First-principles data

Task: estimate the r²SCAN+rVV10 result for Tl3ScPu3S8 in R-3m.
Answer: nearest neighbours (Sc–S) 2.62 Å, nearest neighbours (Pu–S) 2.75 Å and nearest neighbours (Tl–S) 3.19 Å

Q: What does r²SCAN+rVV10 give for Sr₆AsP₂Cl₃ in C2/m?
A: The nearest neighbours (Sr–P) is 2.98 Å, the nearest neighbours (Sr–As) is 3.03 Å and the nearest neighbours (Sr–Cl) is 3.18 Å.

Task: estimate the r2SCAN result for AlTiNbO6 in P42nm.
Answer: nearest neighbours (Al–O) 1.90 Å, nearest neighbours (Ti–O) 1.94 Å and nearest neighbours (Nb–O) 1.97 Å

Task: estimate the r2SCAN result for Rb₈Au₅Cl in I4̄.
Answer: nearest neighbours (Rb–Cl) 3.39 Å and nearest neighbours (Rb–Au) 3.46 Å

Q: What does r2SCAN give for NaPH in P1?
A: The nearest neighbours (P–H) is 1.44 Å and the nearest neighbours (Na–H) is 2.36 Å.

Task: estimate the r²SCAN+U result for RbK₂CeCl₆ in P2₁/c.
Answer: nearest neighbours (Ce–Cl) 2.75 Å, nearest neighbours (K–Cl) 3.12 Å and nearest neighbours (Rb–Cl) 3.15 Å

Q: What does r2SCAN give for SrNiSnAs in Cmcm?
A: The nearest neighbours (Ni–As) is 2.29 Å, the nearest neighbours (Ni–Sn) is 2.61 Å and the nearest neighbours (Sr–As) is 3.29 Å.

Q: What does r2SCAN give for V₆Cr₅Ir in Immm?
A: The nearest neighbours (V–Cr) is 2.52 Å and the nearest neighbours (V–Ir) is 2.59 Å.

Task: estimate the r2SCAN result for NaClF₂ in P6₃/mmc.
Answer: nearest neighbours (Cl–F) 1.88 Å and nearest neighbours (Na–F) 2.34 Å

Q: What does r²SCAN+U give for Na₃NiPd₂O₆ in C2/m?
A: The nearest neighbours (Pd–O) is 2.03 Å, the nearest neighbours (Ni–O) is 2.07 Å and the nearest neighbours (Na–O) is 2.32 Å.

Task: estimate the r2SCAN result for SrMg6Sn6 in Immm.
Answer: nearest neighbours (Sn–Sn) 2.88 Å, nearest neighbours (Mg–Sn) 2.92 Å and nearest neighbours (Sr–Sn) 3.30 Å

Task: estimate the r2SCAN result for CaSbAsO₆ in P3̄1c.
Answer: nearest neighbours (As–O) 1.85 Å, nearest neighbours (Sb–O) 1.99 Å and nearest neighbours (Ca–O) 2.39 Å

Q: What does r²SCAN+U give for CrTiO3 in P1?
A: The nearest neighbours (Ti–O) is 1.93 Å and the nearest neighbours (Cr–O) is 1.97 Å.

Q: What does r2SCAN give for Pu₂TeF₄ in R3̄m?
A: The nearest neighbours (Pu–F) is 2.37 Å and the nearest neighbours (Pu–Te) is 3.31 Å.

Task: estimate the r2SCAN result for Li3Mn2NpSe6 in C2/m.
Answer: nearest neighbours (Mn–Se) 2.67 Å, nearest neighbours (Li–Se) 2.69 Å and nearest neighbours (Np–Se) 2.81 Å

Task: estimate the r2SCAN result for CsGaTiO₄ in Cm.
Answer: nearest neighbours (Ga–O) 1.79 Å, nearest neighbours (Ti–O) 1.80 Å and nearest neighbours (Cs–O) 3.06 Å

Task: estimate the r²SCAN+rVV10 result for PdAuBi₄ in P2₁/c.
Answer: nearest neighbours (Pd–Bi) 2.76 Å and nearest neighbours (Au–Bi) 2.85 Å

Q: What does r2SCAN give for argyrodite Ag₉GaSe₆ in P2₁3?
A: The nearest neighbours (Ga–Se) is 2.37 Å and the nearest neighbours (Ag–Se) is 2.59 Å.

Q: What does r2SCAN give for Sr2MgCu2 in P4/mbm?
A: The nearest neighbours (Cu–Cu) is 2.45 Å, the nearest neighbours (Sr–Cu) is 3.19 Å and the nearest neighbours (Mg–Cu) is 3.20 Å.

Q: What does r2SCAN give for TiPd₂Au in P4/mmm?
A: The nearest neighbours (Pd–Pd) is 2.71 Å, the nearest neighbours (Ti–Pd) is 2.72 Å and the nearest neighbours (Pd–Au) is 2.79 Å.

Task: estimate the r2SCAN result for Mg₈Rh₂In in C2/m.
Answer: nearest neighbours (Mg–Rh) 2.57 Å and nearest neighbours (Mg–In) 2.98 Å

Q: What does r2SCAN give for Tl₂VSe₂F in P2₁/m?
A: The nearest neighbours (Tl–F) is 2.43 Å and the nearest neighbours (V–Se) is 2.50 Å.

Task: estimate the r2SCAN result for ScIrPtAl in F4̄3m.
Answer: nearest neighbours (Ir–Al) 2.72 Å, nearest neighbours (Sc–Ir) 2.72 Å and nearest neighbours (Sc–Pt) 2.72 Å

Task: estimate the r2SCAN result for ordered Mg₀.₁₈₇₅Zn₀.₈₁₂₅ in Amm2.
Answer: nearest neighbours (Zn–Zn) 2.68 Å and nearest neighbours (Mg–Zn) 2.77 Å

Task: estimate the r2SCAN result for Mn₂CoSn in Imm2.
Answer: nearest neighbours (Mn–Co) 2.63 Å, nearest neighbours (Mn–Mn) 2.68 Å and nearest neighbours (Co–Sn) 2.73 Å

Q: What does r2SCAN give for Mg₄In₄Ga in I4/mmm?
A: The nearest neighbours (Mg–In) is 3.10 Å and the nearest neighbours (Mg–Ga) is 3.11 Å.

Task: estimate the r2SCAN result for WCrP₂ in Pmc2₁.
Answer: nearest neighbours (Cr–P) 2.33 Å and nearest neighbours (W–P) 2.43 Å

Task: estimate the r²SCAN+rVV10 result for RbSbSiS₄ in P2₁/m.
Answer: nearest neighbours (Si–S) 2.06 Å, nearest neighbours (Sb–S) 2.52 Å and nearest neighbours (Rb–S) 3.30 Å

Q: What does r2SCAN give for MgCo₆AsP₃ in Amm2?
A: The nearest neighbours (Co–P) is 2.17 Å, the nearest neighbours (Co–As) is 2.26 Å and the nearest neighbours (Mg–P) is 2.67 Å.

Task: estimate the r2SCAN result for Ca₂Pt₄AuGa₃ in P4̄m2.
Answer: nearest neighbours (Pt–Ga) 2.42 Å, nearest neighbours (Pt–Au) 2.70 Å and nearest neighbours (Ca–Pt) 3.07 Å

Task: estimate the r²SCAN+rVV10 result for K₂AgPbCl₅ in Cmc2₁.
Answer: nearest neighbours (Ag–Cl) 2.48 Å, nearest neighbours (Pb–Cl) 2.83 Å and nearest neighbours (K–Cl) 3.10 Å

Q: What does r²SCAN+rVV10 give for Rb₂PdI₂Br₄ in I4/mmm?
A: The nearest neighbours (Pd–Br) is 2.46 Å, the nearest neighbours (I–I) is 2.88 Å and the nearest neighbours (Rb–Br) is 3.69 Å.